[r2SCAN] a-InGaZnO4 model prepared by cooling at 3 K/ps, Ga atom (bonded to 4 O; 3.63 Å from the defect) at interstitial H (charge -1; as H on metal; nearest metals Zn at 1.6 Å, In at 1.8 Å, In at 3.4 Å, In at 3.4 Å and Zn at 3.4 Å) (remark: not checked against measurements; a learned potential made the glass; usually not the lowest form at this charge; includes a lasting rearrangement of the glass; without the cell's charged background, about 0.2 eV higher per unit of positive charge; with the core hole its sign may differ): initial-state Ga 1s binding-energy shift (relative to its element's mean in the defect-free film) = -0.15 eV, initial-state Ga 1s binding-energy shift (relative to the same atom without the defect) = -0.06 eV